When solid In(tBu)3 (molecular solid, P21/c, 4 f.u. per primitive cell) is calculated with PBE0-D4//rev-vdW-DF2 (remark: the same calculation in rev-vdW-DF2 missed its lab check on differences between like compounds), the energy of sublimation in the static-lattice approximation is 79.6 kJ mol⁻¹, the ΔH_sub(298 K) estimated as ΔE_static − 2RT is 74.7 kJ mol⁻¹ and the dispersion component (D4) of the static energy of sublimation is 93.7 kJ mol⁻¹. We ran r²SCAN on a boron–germanium defect pair (BSi–GeSi) in alpha-quartz silica [P3221] (charge -1, atom: B with 4 O at 1.47 to 1.49 Å, part of the defect) and found that its ground-state Bader charge of B is 2.44 e. When the reaction HfBr3* + F* + SiBr4(g) → HfBr4* + SiFBr3(g) at a top Hf atom (originally bonded to 6 F) on glassy HfF4 (1.39 nm² surface cell) is calculated with r²SCAN+rVV10 (remark: not checked against measurements; a state may be metastable; one site of one small amorphous model), the ΔE_rxn for the ligand-uptake step is 0.36 eV. When the aqueous cleavage of the Si-P bond of SiH2(OH)-PH2 (a cluster model of phosphorus-doped silicon) by water (pure water, 3 explicit water molecules added, via the associative pathway) is calculated with DLPNO-CCSD(T)/CBS//B3LYP-D4 plus ωB97M-V/SMD solvation (remark: this method missed its lab check; the change with temperature is unreliable), the log10 of the per-bond transition state theory rate in s⁻¹ at 80 °C in pure H2O is -4.2 and the log10 of the per-bond transition state theory rate in s⁻¹ at 160 °C in pure H2O is -2.4. When antipolar orthorhombic (Pbca) Hf0.5Zr0.5O2 with La on 6.25% of the cation sites, Ti on 3.12% of the cation sites and compensating vacancies on 1.56% of the O sites (stress-free, one quasi-random Zr15Hf14La2TiO63 cell) is calculated with r²SCAN (remark: not checked against measurements), the shortest cell edge in the pseudocubic setting is 5.052 Å, the middle pseudocubic lattice parameter is 5.123 Å and the maximum pseudocubic lattice parameter is 5.270 Å. When Ir_5 on one layer of hexagonal BN (h-BN) (unreacted on the surface) is calculated with rev-vdW-DF2 (remark: the same calculation in r2SCAN+rVV10 missed its lab check; the flat form isn't level), the energy of the heaped or upright form less the flat-lying form is -0.77 eV. We ran transition-state theory on rev-vdW-DF2//r²SCAN+rVV10 on the reaction [C4H9S]* + Ru(chd)(CO)3 → [C4H9S]Ru(chd)(CO)2* + CO (Ru(chd)(CO)3 = tricarbonyl(1,3-cyclohexadiene)ruthenium) at a full inhibitor layer of butanethiol (bound by BuSH → C4H9S* + ½ H2; 5.7 per nm²) on clean Ru(0001) (cell footprint 1.57 nm², gas pressure set to 10 Pa) (remark: not checked against measurements; from a constrained structure, not a true saddle; with estimated vibrations) and found that its log k (base 10, k in s⁻¹) for the surface reaction from the adsorbed state at 250 °C is -53.8. When an ordered monolayer of the alcohol C10H5F17O (R-OH → RO* + H*, R = 1H,1H,2H,2H-perfluorodecyl, H* on a surface anion) on bare (111) surface of Cu2O (2.15 × 10¹⁴ molecules/cm², 2 per cell) is calculated with rev-vdW-DF2 (remark: this kind of calculation missed its lab check; such tilts were far too large; a non-stoichiometric surface may be more stable; protons moved, so the layer isn't quite the equation's product; includes a rearrangement of the surface), the avg. tail tilt vs. surface normal is 60.5 deg. We ran r²SCAN+rVV10 on the reaction Hacac → acac* + H* (by O-H scission; Hacac = acetylacetone (enol)) on model ruthenium native oxide, disordered RuO2 on Ru(0001), OH density 3.8 per nm² (1.57 nm² supercell) (remark: not checked against measurements; one patch of a glass that a learned potential made) and found that its E(adsorbed products) − E(separated reactants) is -1.44 eV. When a free-standing 0.59 nm diameter [0001] nanowire of hexagonal molybdenum phosphide (MoP) [P-6m2] (6 atoms per unit cell, composition Mo3P3) is calculated with r²SCAN, the mean relative bond-length change Δd/d_0 on relaxing the ideal bulk-truncated structure is 3.3 % and the maximum wire width measured from nucleus to nucleus is 4.0 Å. We ran r²SCAN on an O atom (bonded to 2 In, 1 Ga and 1 Zn; 3.05 Å from the defect) at interstitial H (charge +1; as a hydroxyl; nearest metals Ga at 2.4 Å, Zn at 2.7 Å, In at 2.7 Å, Ga at 2.8 Å and In at 3.0 Å) in amorphous In-Ga-Zn oxide (In:Ga:Zn = 1:2:1) (remark: not checked against measurements; a learned potential made the glass; without the cell's charged background, about 0.2 eV higher per unit of positive charge; with the core hole its sign may differ) and found that its O 1s XPS binding energy shift (initial-state approximation) referenced to the mean of all O sites in the defect-free film is 0.06 eV and its initial-state O 1s core-level binding energy shift relative to the same atom in the defect-free structure is 0.32 eV. When the gas-phase reaction AuMe3(C2H4) → AuMe3 + C2H4 is calculated with a collision-limit estimate on CCSD(T)//PBE0-D3(BJ) (remark: not checked against measurements; at the collision or kT/h limit), the upper-bound log10 k(p→∞) at 400 °C, with k in s⁻¹ is 13.1. We ran a collision-limit estimate on PBE0-D3(BJ) on the gas-phase reaction InCl2(hmds) → InCl2 + hmds (hmds: bis(trimethylsilyl)amido) (remark: not checked against measurements) and found that its upper-bound log10 k(p→∞) at 200 °C, with k in s⁻¹ is -13.4, its upper-bound log10 k(p→∞) at 300 °C, with k in s⁻¹ is -7.5 and its upper-bound log10 k(p→∞) at 400 °C, with k in s⁻¹ is -3.3. We ran HSE06 (partly with r²SCAN force constants) + T-matrix and Boltzmann transport on a substitutional selenium impurity at the carbon site (SeC) in 4H-silicon carbide [P63mc] (polytype 4H, site C_h, q = +2, N_def = 1E20 cm^-3, carrier scattering excluded, direction-averaged) (remark: the same calculation in r2SCAN missed its lab check on dopants that give free carriers; the defect's scattering is probably a little low) and found that its decrease in the lattice contribution to the thermal conductivity at room temperature is 61 % and its added lattice thermal resistivity Δ(1/κ_L) at room temperature is 3.3 m K/kW. When a Cl atom (in ClMoO2; bonded to Mo) of the adsorbed product of the step O-H* + MoO2Cl2 → O-MoO2Cl* + HCl on (-111)-oriented monoclinic ZrO2 after surface hydroxylation (4.5 × 10¹⁴ OH/cm² in bridging sites) (surface coverage 0.75 nm⁻²) is calculated with r²SCAN ΔSCF on r²SCAN+rVV10 geometries (remark: its lab check passed, but had no case like this; the product may have lower forms), the binding energy E_b of the chlorine 2p3/2 level with respect to the vacuum level of the surface without adsorbates (calibrated to one measured line) is 203.90 eV. We ran r²SCAN ΔSCF on r²SCAN+rVV10 geometries on a Cl atom (bonded to Al, and to Al of the surface; one of 2 alike) of intact adsorbed AlCl3 on clean (10-10) surface of AlN (surface coverage 1.08 nm⁻²) (remark: its lab check passed, but had no case like this; at best metastable, as a reacted form is lower) and found that its binding energy E_b of the chlorine 2p3/2 level with respect to the vacuum level of the surface without adsorbates (calibrated to one measured line) is 204.31 eV. When the gas-phase oxidative addition NbCp(CO)3 + NH3 → NbH(NH2)Cp(CO)3 is calculated with transition-state theory with Eckart tunneling on ωB97M-V//ωB97X-D3(BJ) (remark: this method missed its lab check on rates; may be far slower at low pressure), the log10(k_∞/cm³ molecule⁻¹ s⁻¹) at 100 °C is -18.4, the log10(k_∞/cm³ molecule⁻¹ s⁻¹) at 200 °C is -17.5, the log10(k_∞/cm³ molecule⁻¹ s⁻¹) at 300 °C is -16.8 and the log10(k_∞/cm³ molecule⁻¹ s⁻¹) at 400 °C is -16.3. When the polar dissociation of an isolated AlBr2I molecule to AlBrI⁺ and Br⁻ by electron impact is calculated with B2GP-PLYP-D3(BJ)//ωB97X-D3(BJ) (remark: not checked against measurements), the 0 K thermochemical limit for the reaction is 8.18 eV. We ran optB88-vdW//r²SCAN+rVV10 on an inhibitor layer of methoxytrimethylsilane (bound by SiMe3(OMe) → SiC4H11O* + ½ H2) on clean Mo(110) (1.54 nm² supercell) (remark: r2SCAN+rVV10 missed its lab check on layers' densities and losses) and found that its incremental reaction energy per molecule from 0 to 0.7 molecules per nm² is -1.14 eV, its incremental reaction energy per molecule from 0.7 to 1.3 molecules per nm² is -0.94 eV, its incremental reaction energy per molecule from 1.3 to 2 molecules per nm² is -1.39 eV and its incremental reaction energy per molecule from 2 to 2.6 molecules per nm² is -1.10 eV. When CH2NH adsorbed on Al3Sc(111) exposing both Al and Sc atoms is calculated with rev-vdW-DF2 (remark: this method missed its lab check on binding energies), the harmonic free energy of adsorption at 10 Pa and 200 °C is -0.80 eV, the harmonic free energy of adsorption at 10 Pa and 300 °C is -0.53 eV and the harmonic free energy of adsorption at 10 Pa and 400 °C is -0.27 eV. We ran r²SCAN+rVV10 on one HF molecule in a-SiO2 (1 OH per 6 Si, Si36O75H6 supercell) (passing through a ring of 13 Si and 13 O at one periodic cell's bottleneck, centred 2.08 Å from the nearest atom of the undisturbed structure, closest contact 1.59 Å between H of the gas and O of the glass) (remark: not checked against measurements; the glass is a bond-switching model) and found that its permeation energy barrier ΔE_perm (top of the easiest pathway through the glass, with the free gas as zero) is -0.04 eV, its diffusion activation energy E_D (maximum along the most favourable pathway through the glass, measured from the most stable site) is 0.63 eV and its zero-point energy correction to the permeation barrier is 0.08 eV. When a regular C-C bond with added 2 H near the interface of SiO2 on the polar faces of 4H-SiC (model 4) (interface 1 (SiO2 on the silicon face, (0001), of 4H-SiC), 1.1 Å into the 4H-SiC) is calculated with HISS (remark: one site in one model; the defect moves or rebonds away from this site; not checked against measurements), the total binding energy with respect to 2 isolated H atoms (positive = stable), with the charge state held at +2 is 5.43 eV, the total binding energy with respect to 2 isolated H atoms (positive = stable), with the charge state held at +1 is 5.50 eV, the total binding energy with respect to 2 isolated H atoms (positive = stable), with the charge state held at 0 is 4.85 eV, the binding energy (positive if bound) relative to 2 free H atoms (Fermi level at the VBM of 4H-SiC) is 5.43 eV, the binding energy (positive if bound) relative to 2 free H atoms (Fermi level at mid-gap of 4H-SiC) is 4.85 eV and the binding energy (positive if bound) relative to 2 free H atoms (Fermi level at the CBM of 4H-SiC) is 4.85 eV. When an unsupported ultrathin film of rutile-phase TiO2 (P42/mnm) consisting of 6 cation planes parallel to (101) (2×1 supercell, 2 × (NH substituted for O) per 50 Å² cell on each surface) is calculated with one-shot HSE06 on r²SCAN+rVV10 orbitals and geometries (remark: this method missed its lab check; sensitive to the arrangement of H; the k-mesh can miss a band edge), the ionization energy from the bulk VBM averaged over both surfaces is 7.28 eV. When a recoiling Mg atom in cubic magnesium oxide (MgO) [Fm-3m] (184-atom simulation box at 0 K, one trajectory at recoil energy 61.6 eV, 6 bonded O neighbours, knock-on along [0.39 -0.47 -1] at 32° to the direction towards one of them, O atom 1.8 Å forward along the recoil axis and 1.1 Å off it) is calculated with r²SCAN molecular dynamics, the PKA displacement at t = 3.05 fs is 0.67 Å, the PKA displacement at t = 4.6 fs is 0.99 Å, the PKA displacement at t = 6.75 fs is 1.41 Å, the PKA displacement at t = 10.37 fs is 2.02 Å, the PKA displacement at t = 15.11 fs is 2.70 Å and the PKA displacement at t = 22.88 fs is 3.26 Å.